DFT results

We ran HISS on oxygen vacancy (V_O) close to the interface between amorphous HfO2 and amorphous In3GaZn2O8 (at a depth of 0.5 Å in amorphous In3GaZn2O8 from interface 1, with 1 Ga, 1 Hf and 1 Zn nearest neighbors, EF = E_VBM of a-In3GaZn2O8, relative to molecular O2) (remark: one site in one model; not checked against measurements) and found that its formation energy of the +1 charge state is 2.42 eV and its formation energy of the 0 charge state is 4.09 eV.

We ran r2SCAN+rVV10 on the reaction Ga(CH3)3(g) + H* → Ga(CH3)2* + CH4(g) (exchange with a surface group; the molecule's C atom bonds to the surface group's H atom, and the rest of the molecule stays on the surface) at a surface N adatom on H-covered AlN(0001)-(2×2) surface with N adatoms (1.00 nm² supercell) (remark: not checked against measurements; a higher saddle may lie on the way) and found that its ΔE‡ (from the adsorbed state) is 1.53 eV, its transition state energy with respect to the isolated reactants is 0.48 eV and its activation energy of the reverse reaction starting from the adsorbed products is 1.68 eV.